melt-quenched amorphous InGaZnO4 (quench rate 270 K/ps), O atom (neighbours Ga at 1.89 Å (which has 5 O), Zn at 2.20 Å (4 O), In at 2.20 Å (6 O), In at 2.21 Å (5 O), Zn at 2.47 Å (4 O); 2.78 Å from the defect) at an O vacancy holding one H (charge +1; as H on metal; the missing O was bonded to 2 In and 2 Zn; nearest metals Zn at 1.7 Å, Zn at 2.0 Å, In at 2.1 Å, In at 3.0 Å and In at 3.5 Å)
functional: r2SCAN
remark: such values missed their lab check; a learned potential made the glass
¹⁷O C_Q: -1.49 MHz
quadrupole asymmetry parameter η: 0.60